Computed values

BaZrIn3Sn3 (P4mm); LDA; computed band gap: 0.0 eV